Simulation summary

When tetragonal InMn₄Hf₅ (space group P4/mmm) is calculated with r²SCAN, the states at the Fermi level is 0.67 per eV per atom.
When orthorhombic Rh₈La₂As (space group Amm2) is calculated with r²SCAN, the states at the Fermi level is 1.00 per eV per atom.